First-principles data

compound; space group; functional; remark; result
InPdZr6; Pm-3, no. 200; DFT (r2SCAN); -; site-projected magnetic moment of Zr 0.03 μB
ordered Cs0.5Rb0.5Cl3; P2/m, no. 10; r2SCAN+rVV10 shifted to the HSE06 gap; -; "computed excess of the optical onset over the energy gap 0.12 eV; photon energy hν at the 10 per micron onset of direct absorption 3.98 eV; absorption coefficient at 589 nm from direct transitions 0.00 per μm; ideal PCE at 0.5 μm absorber thickness (direct transitions only) 0.2 %"
C12H16Br4CuN2; P-1; r2SCAN+rVV10; -; volume 12 A^3/atom
RuAgO3; Pmmm, no. 47; DFT (r2SCAN); -; "Bader volume averaged over Ag sites 17.1 Å³; Bader volume averaged over Ru sites 10.2 Å³; Bader volume averaged over O sites 10.9 Å³"
IrNiCo; Imm2, no. 44; DFT (r2SCAN); -; N(E_F) 0.99 per eV per atom
Zn4Rh4Sr3; I-43m, no. 217; DFT (r2SCAN); -; "elastic stiffness C11 126 GPa; elastic stiffness C12 59.1 GPa; elastic stiffness C44 39.3 GPa"
Pd2IrSc4; R-3m, no. 166; DFT (r2SCAN); -; "volume-specific absorption cross-section σ_abs/V of a small sphere in H₂O (400–700 nm) 22 μm²/μm³; volume-specific absorption cross-section σ_abs/V of a small sphere in H₂O (700–1350 nm) 6.4 μm²/μm³"
SnInY; P3m1, no. 156; DFT (r2SCAN); -; "reflectivity at 450 nm 56 %; reflectivity at 550 nm 49 %; reflectivity at 633 nm 49 %; reflectivity at 650 nm 49 %"
InTa4Te6Se2; Imm2; r2SCAN+rVV10; -; m_e* 1.90 m0
SnRuLa; C2/m, no. 12; DFT (r2SCAN); -; "Bader volume averaged over La sites 22.9 Å³; Bader volume averaged over Ru sites 22.6 Å³; Bader volume averaged over Sn sites 26.9 Å³"
Zn11ScSi; C2/m, no. 12; DFT (r2SCAN); -; "width of the hyperbolic frequency range 0.00 eV; average interband contribution to Im(ε) in the 800–2500 nm range 53"
In2MgLa2; P4/mbm, no. 127; DFT (r2SCAN); -; magnetization M 0.1 μB/atom
IrLa2Ge3; Fmmm, no. 69; DFT (r2SCAN); -; N(E_F) 0.32 per eV per atom
GaAg3; Imm2, no. 44; DFT (r2SCAN); -; "Ag 4d electron count per atom (filled states) 9.8; Ag 4d-band center vs. E_F (occupied states) -5.08 eV; Ga 4s electron count per atom (filled states) 1.4; Ga 4s-band center vs. E_F (occupied states) -6.48 eV; Ga 4p electron count per atom (filled states) 2.6; Ga 4p-band center vs. E_F (occupied states) -3.50 eV"
skutterudite rhodium triphosphide; -; DFT (r2SCAN); -; "interband imaginary permittivity ε″ at 0.5 eV 0.31; interband imaginary permittivity ε″ at 0.75 eV 0.12; interband imaginary permittivity ε″ at 1 eV 0.36; interband imaginary permittivity ε″ at 1.25 eV 0.81; interband imaginary permittivity ε″ at 1.5 eV 1.4; interband imaginary permittivity ε″ at 2 eV 3.6"
Fe3V4Y2C3; C2/c, no. 15; DFT (r2SCAN); -; site-projected magnetic moment of Y -0.11 μB
WRhZn; P4/nmm; DFT (r2SCAN); -; N(E_F) 0.30 per eV per atom
Sc3PtAg2; P4/mmm; DFT (r2SCAN); -; E_form -0.6 eV/atom
ordered Zr2In0.5Al0.5; C2/m, no. 12; DFT (r2SCAN); -; "wavelength of the reflectance dip 510 nm; reflectivity at the dip wavelength 50 %"
Tb4N2Se3; C2/m; DFT (r2SCAN); 4f levels left out; "hydrostatic pressure coefficient of the energy gap -49.6 meV/GPa; computed dE_g/d ln V 3.53 eV; computed volume deformation potential of the minimum direct band gap 3.75 eV; K 71.2 GPa"
Sc6C2Bi3; I4/mmm, no. 139; DFT (r2SCAN); -; "Sc 3d electron count per atom (filled states) 1.8; C 2p electron count per atom (filled states) 3.5; C 2p-band center vs. E_F (occupied states) -2.60 eV; Bi 6s electron count per atom (filled states) 1.7; Bi 6s-band center vs. E_F (occupied states) -11.57 eV; Bi 6p electron count per atom (filled states) 4.0"
Sr6PN2Cl3; C2/m, no. 12; r2SCAN+rVV10; -; "average Sr Bader charge 1.44 e; average P Bader charge -2.00 e; average N Bader charge -2.01 e; average Cl Bader charge -0.88 e"
AlNbO4 (aluminum niobate); I4_1md, no. 109; DFT (r2SCAN); -; "first-neighbor distance r(Al–O) 1.87 angstrom; first-neighbor distance r(Nb–O) 1.92 angstrom"
C15H15NO5; P-1, no. 2; r2SCAN+rVV10; -; "m_e* (DOS) 8.5 m0; N_C (300 K) 6.3e+20 per cm³; CB1–CB2 separation 0.01 eV; hole eff. mass 5.3 m0; hole density-of-states effective mass 5.1 m0; valence-band effective DOS at 300 K 2.9e+20 per cm³"